{"formula": "tetragonal intermetallic ZrNi₂Al₅", "sg": "I4/mmm", "xc": "r²SCAN", "density [g/cm³]": 4.94, "decomposition energy ΔE_d (compound minus competing phases) [meV atom⁻¹]": 4, "atomization energy per atom [eV atom⁻¹]": 4.74, "electronic DOS g(E_F) [per eV per atom]": 0.29}
{"formula": "cubic neodymium nickel antimonide (NdNiSb)", "sg": "F4̄3m", "xc": "r²SCAN", "density [g/cm³]": 7.90, "decomposition energy ΔE_d (compound minus competing phases) [meV atom⁻¹]": 27}
{"formula": "orthorhombic intermetallic YPd₅Sn", "sg": "Pnma", "xc": "r2SCAN+rVV10", "density [g/cm³]": 9.98, "decomposition energy ΔE_d (compound minus competing phases) [meV atom⁻¹]": 115, "atomization energy per atom [eV atom⁻¹]": 4.92, "electronic DOS g(E_F) [per eV per atom]": 0.47}
{"formula": "SrNi7Al16O32", "sg": "C2", "xc": "r2SCAN+U", "density [g/cm³]": 4.40, "decomposition energy ΔE_d (compound minus competing phases) [meV atom⁻¹]": 94}
{"formula": "Zr5CuIn3", "sg": "P-62m", "xc": "GGA-PBEsol", "density [g/cm³]": 7.68, "decomposition energy ΔE_d (compound minus competing phases) [meV atom⁻¹]": 48, "electronic DOS g(E_F) [per eV per atom]": 1.05}
{"formula": "tetragonal CdIn₂GeAs₄", "sg": "I4̄2m", "xc": "r2SCAN+rVV10", "density [g/cm³]": 5.59, "decomposition energy ΔE_d (compound minus competing phases) [meV atom⁻¹]": 6, "atomization energy per atom [eV atom⁻¹]": 3.11}
{"formula": "orthorhombic titanium tin oxide (TiSnO₄)", "sg": "Pmn2₁", "xc": "r²SCAN", "density [g/cm³]": 5.68, "decomposition energy ΔE_d (compound minus competing phases) [meV atom⁻¹]": 29, "atomization energy per atom [eV atom⁻¹]": 5.79}
{"formula": "Ti5Sn2N3", "sg": "R-3m", "xc": "r2SCAN+rVV10", "density [g/cm³]": 6.53, "decomposition energy ΔE_d (compound minus competing phases) [meV atom⁻¹]": 22, "atomization energy per atom [eV atom⁻¹]": 5.96, "electronic DOS g(E_F) [per eV per atom]": 0.64}